First-principles data

crystal  symmetry  case  method  surface energy per unit area [J/m2]
hexagonal GaZn2Pt(10-10) surface  P63/mmc  terminated by half a layer of Ga over PtZn2  r2SCAN  1.16
rhombohedral Al7Ag2Sr3(0001) surface  R-3m  terminated by half a layer of Al over Sr  r2SCAN  0.77
wolframite-type gallium tantalate(011) surface  -  terminated by O over Ga  r2SCAN  1.18
Chevrel-phase Mo6LaSe8(11-20) surface  -  terminated by half a layer of Se over half a layer of Se and Mo  r2SCAN  0.48